* ZnSe, Sr_{Zn} defect, using elemental reference phases for the atomic chemical potentials: HSE (remark: not checked against measurements) formation energy with Fermi level in mid gap -0.71 eV, most stable charge with Fermi level in mid gap 0.00 e, formation energy with Fermi level at valence band top (charge 0) -0.71 eV
* hydroxyl-terminated wurtzite ZnO(0001) with bridging OH at a surface density of 5.6 nm⁻², F atom (in ClF2; bonded to Cl; accepting an H bond from O) of reacted ClF3 (split into ClF2 (on O and Zn) and F (on Zn)), coverage 0.92 × 10¹⁴ cm⁻²: r²SCAN+rVV10 (remark: the slab has an unscreened polarization field; other products may be lower) bond length F-Cl 1.82 Å, hydrogen-bond length from H to its acceptor (accepted from O) 1.75 Å, height above the adsorbate-free surface's top heavy atom 1.8 Å
* GaN, Zn_{Ga}–B_{Ga} complex, charge -1, atom: B with 4 N at 1.59 to 1.70 Å, part of the defect: r²SCAN ΔSCF (remark: such values missed their lab check, which had only other elements) core-level B 1s binding-energy shift (relative to B on Ga's site at charge 0) -0.52 eV, initial-state part of the B 1s shift (relative to B on Ga's site at charge 0) -0.53 eV, final-state (screening) part of the B 1s shift (relative to B on Ga's site at charge 0) 0.01 eV
* beta-Si₃N₄ (0001) (clean surface), surface Si atom (bonded to 3 N, and to N of the adsorbate; 0.2 Å below the adsorbate-free surface's top heavy atom; one of 3 alike) beside intact adsorbed Zr(NEtMe)4, coverage 0.67 × 10¹⁴ cm⁻²: r²SCAN ΔSCF on r²SCAN+rVV10 geometries (remark: its lab check passed, but had no case like this; the surface is metastable, as it has a lower form; partly dissociated, with a bond stretched by over 18%) core-level Si 2p3/2 binding energy (from the vacuum level of the adsorbate-free surface, calibrated to one measured line) 107.07 eV, core-level Si 2p3/2 binding-energy shift (relative to the substrate's own line) 0.26 eV, initial-state part of the Si 2p3/2 shift (relative to the substrate's own line) 0.34 eV, final-state (screening) part of the Si 2p3/2 shift (relative to the substrate's own line) -0.08 eV